| Crystal | Symmetry | Functional | Result | experimental value |
|---|---|---|---|---|
| AlLa<sub>2</sub>P<sub>3</sub> | Pnma, #62 | r2SCAN | density 4.65 g/cm^3; E<sub>coh</sub> 5.03 eV per atom | - |
| AlBi₂O₁₂ScSr₄ | P1̄ | r2SCAN+rVV10 | density 6.56 g/cm^3; decomposition energy ΔE<sub>d</sub> (compound minus competing phases) 11 meV per atom; E<sub>coh</sub> 5.40 eV per atom | - |
| Ge<sub>13</sub>K<sub>3</sub>Si<sub>4</sub> | Fd-3m, #227 | r2SCAN | density 4.21 g/cm^3; decomposition energy ΔE<sub>d</sub> (compound minus competing phases) 35 meV per atom; E<sub>coh</sub> 3.63 eV per atom; total density of states (TDOS) at E<sub>F</sub> 0.32 per eV per atom | - |
| CrPt2 | I4/mmm | r2SCAN | density 16.83 g/cm^3; decomposition energy ΔE<sub>d</sub> (compound minus competing phases) -31 meV per atom; E<sub>coh</sub> 5.36 eV per atom; total density of states (TDOS) at E<sub>F</sub> 0.56 per eV per atom | - |
| B<sub>2</sub>O<sub>6</sub>Zn<sub>3</sub> | Pnnm, #58 | r2SCAN | density 5.00 g/cm^3; decomposition energy ΔE<sub>d</sub> (compound minus competing phases) 63 meV per atom; E<sub>coh</sub> 5.12 eV per atom | - |
| FeGeW | F-43m, #216 | r2SCAN+rVV10 | density 11.97 g/cm^3; decomposition energy ΔE<sub>d</sub> (compound minus competing phases) 75 meV per atom; E<sub>coh</sub> 5.76 eV per atom | - |
| AgMgGaTe3 | Cm | r2SCAN+rVV10 | density 5.17 g/cm^3; decomposition energy ΔE<sub>d</sub> (compound minus competing phases) 31 meV per atom; E<sub>coh</sub> 3.10 eV per atom | - |
| h-MgO | P63/mmc | r2SCAN | density 3.04 g/cm^3; decomposition energy ΔE<sub>d</sub> (compound minus competing phases) 62 meV per atom; E<sub>coh</sub> 5.19 eV per atom | MgO (Fm-3m): cohesive energy 1000 kJ/mol, or 5.182 eV per atom (enthalpy of atomization); MgO (magnesia, Fm-3m): density 3.58 g/cm³ |
| Pt2GaSe6 | C2/m | r2SCAN+D4 | density 8.28 g/cm^3; decomposition energy ΔE<sub>d</sub> (compound minus competing phases) 53 meV per atom; total density of states (TDOS) at E<sub>F</sub> 0.35 per eV per atom | - |
| MgSnI4 | P21/m | r2SCAN | density 4.51 g/cm^3; decomposition energy ΔE<sub>d</sub> (compound minus competing phases) 8 meV per atom; E<sub>coh</sub> 2.54 eV per atom | - |
| Sc<sub>16</sub>Se<sub>32</sub>Sr<sub>7</sub>Te | C2/m, #12 | HSEsol | density 4.46 g/cm^3; decomposition energy ΔE<sub>d</sub> (compound minus competing phases) 69 meV per atom | - |
| Gd<sub>2</sub>O<sub>7</sub>Si<sub>2</sub> | P2<sub>1</sub>/c, #14 | r2SCAN | density 6.14 g/cm^3; decomposition energy ΔE<sub>d</sub> (compound minus competing phases) 12 meV per atom; E<sub>coh</sub> 6.82 eV per atom | Gd2O7Si2 (phase not stated): density 5.34 g/cm³ |
| BaLa<sub>2</sub>Se<sub>4</sub>TeZn | I4/mcm, #140 | r2SCAN+rVV10 | density 6.03 g/cm^3; decomposition energy ΔE<sub>d</sub> (compound minus competing phases) 48 meV per atom; E<sub>coh</sub> 4.78 eV per atom | - |
| Ba<sub>24</sub>S<sub>56</sub>Th<sub>7</sub>Ti | Amm2, #38 | r2SCAN+rVV10 | density 4.58 g/cm^3; decomposition energy ΔE<sub>d</sub> (compound minus competing phases) 23 meV per atom; E<sub>coh</sub> 5.10 eV per atom | - |
| Al<sub>3</sub>Ga<sub>2</sub>NaRu<sub>4</sub> | P4/mmm, #123 | r2SCAN+rVV10 | density 7.36 g/cm^3; E<sub>coh</sub> 4.99 eV per atom; total density of states (TDOS) at E<sub>F</sub> 0.641 per eV per atom | - |
| beta-O<sub>7</sub>V<sub>2</sub>Zn<sub>2</sub> | - | r2SCAN | density 4.30 g/cm^3; decomposition energy ΔE<sub>d</sub> (compound minus competing phases) 23 meV per atom; E<sub>coh</sub> 5.15 eV per atom | - |
| CsS<sub>12</sub>Se<sub>4</sub>Zr<sub>18</sub> | Cmmm, #65 | r2SCAN | density 5.65 g/cm^3; decomposition energy ΔE<sub>d</sub> (compound minus competing phases) 27 meV per atom; E<sub>coh</sub> 5.87 eV per atom; total density of states (TDOS) at E<sub>F</sub> 0.31 per eV per atom | - |
| MnCoAs2 | P-6m2 | r2SCAN | density 7.04 g/cm^3; decomposition energy ΔE<sub>d</sub> (compound minus competing phases) 30 meV per atom; E<sub>coh</sub> 3.73 eV per atom; total density of states (TDOS) at E<sub>F</sub> 0.37 per eV per atom | - |
| Rh6GeSiAs2 | Amm2 | PBEsol | density 9.12 g/cm^3; decomposition energy ΔE<sub>d</sub> (compound minus competing phases) 52 meV per atom; total density of states (TDOS) at E<sub>F</sub> 0.43 per eV per atom | - |
| Hf<sub>2</sub>LuN<sub>8</sub>Ta<sub>4</sub> | P2/m, #10 | PBEsol | density 13.00 g/cm^3; decomposition energy ΔE<sub>d</sub> (compound minus competing phases) 80 meV per atom; total density of states (TDOS) at E<sub>F</sub> 0.13 per eV per atom | - |
| Cs15Ca16NiI16Br32 | Cm | r2SCAN0 | density 3.86 g/cm^3; decomposition energy ΔE<sub>d</sub> (compound minus competing phases) 23 meV per atom | - |
| MoNiO<sub>4</sub> | R-3, #148 | r2SCAN+U+rVV10 | density 4.58 g/cm^3 | - |
| CoPt<sub>7</sub> | Fm-3m, #225 | r2SCAN | density 19.78 g/cm^3; decomposition energy ΔE<sub>d</sub> (compound minus competing phases) 3 meV per atom; E<sub>coh</sub> 5.64 eV per atom; total density of states (TDOS) at E<sub>F</sub> 0.94 per eV per atom | - |
| CO2 | Pnma | rev-vdW-DF2 | density 1.56 g/cm^3; decomposition energy ΔE<sub>d</sub> (compound minus competing phases) 21 meV per atom | CO2 (solid, Pa-3): density 1.56 g/cm³ (solid) |